First-principles data

KScBr$_{4}$ [Cmmm]
functional: PBE
average volume per atom: 37 Å3/atom

rhombohedral GeBiSbTe₄ [No. 160]
functional: rev-vdW-DF2
average volume per atom: 32 Å3/atom

HfTaC$_{2}$ [R$\bar{3}$m]
functional: PBEsol
average volume per atom: 12 Å3/atom

SnSi$_{2}$O$_{6}$ [C2]
functional: SevenNet-l3i5 (machine-learned potential)
average volume per atom: 15 Å3/atom